crystal, space group, system, theory, remark, result
MoPd₆Al, P4/mmm, -, PET-OMat-S (machine-learned potential), -, volume 15.0 Å³/atom
TiAu5, P-62m, -, PET-OMat-S (machine-learned potential), -, lowest optical phonon at the zone centre (negative if imaginary) 53.08 cm⁻¹
MoIrGe, F-43m, -, RPA@r²SCAN, -, formation energy -0.09 eV/atom
Hf₂ZrSe₆, Cm, -, r²SCAN, -, mean distance from Se to its 3 nearest neighbours 2.672 Å
InAu₂Sb, Pm, -1.5% uniaxial deformation along [010], WC, -, calculated band gap 0.00 eV
HfAl₂Si, I-4m2, -, MACE-MPA-0 (machine-learned potential), -, volume 16.2 Å³/atom
Au₇Si, Fm-3m, -, HSE, -, calculated band gap 0.00 eV
YNi₄Ga, Cmmm, -, HSE, without LO-TO splitting, highest zone-center phonon frequency 310 cm-1
ordered Hg₀.₂₅Zn₀.₅Cd₀.₂₅Te, Pm, -, PBEsol+D3(BJ), doubtful: it includes the strain energy of another functional's geometry, formation energy -0.22 eV/atom
ordered Cd₀.₇₅Hg₀.₂₅Pt, I4/mmm, -, HSE12, -, volume 17.1 Å³/atom
SnHgSe₂, P6₃mc, -, rVV10, -, lowest optical phonon at the zone centre (negative if imaginary) 10.53 cm⁻¹
Mg₂ZnN₂, I4/mmm, -1% uniaxial deformation along [100], GGA-PBEsol, -, calculated band gap 0.25 eV
B₂NP, P-4m2, "+2% strain along [001], no Poisson relaxation", r²SCAN+D4, -, "energy relative to the unstrained cell 5.390 meV/atom; uniaxial stress, positive in tension 10.32 GPa"
LaRuGe₂, R-3m, with the lattice vectors of LaNiGe₂, PBEsol+DMFT, -, largest lasting moment of a d shell in the paramagnet 0.107 μB; largest instantaneous moment of a d shell 1.446 μB; mass enhancement of the quasiparticles 1.085
Tl2ZrF6, P-3m1, +1% biaxial strain in the (0001) plane, r²SCAN, without LO-TO splitting, highest zone-center phonon frequency 568 cm-1
CsGaBr₃, P-1, -, GGA-PBEsol, -, volume 38.6 Å³/atom